DFT results

When Si on Ga's site with added H near the interface of Si3N4 on the polar faces of GaN (at a depth of 3.3 Å in GaN, measured from interface 1 between its Ga face (0001) and Si3N4) is calculated with r²SCAN (remark: one site in one model; the passivant doesn't stay bonded at the defect; this method missed its lab check), the N–H separation at charge state +2 is 1.018 angstrom, the harmonic-approximation N-H stretch wavenumber ν̃ at q = +2 is 3418 1/cm, the N-H stretching-mode wavenumber including anharmonicity, charge state +2 is 3247 1/cm, the harmonic N-D stretching-mode wavenumber in the +2 charge state is 2498 1/cm and the anharmonic N-D stretch wavenumber at charge state +2 is 2406 1/cm.